{"formula": "Ca2TiGeO6", "sg": "#87", "xc": "r2SCAN", "median energy of the optical transitions [eV]": 8.068}
{"formula": "Sr2YFeO6", "sg": "#225", "xc": "r2SCAN", "energy of formation [eV/atom]": -2.74}
{"formula": "R-phase BiFeO3", "case": "(11-20)-plane biaxial strain: +2%", "xc": "WC", "theoretical smallest direct gap [eV]": 1.033}
{"formula": "Ba2HgS3", "sg": "#62", "xc": "PET-OMat-S (machine-learned potential)", "volume [Å³/atom]": 29.4}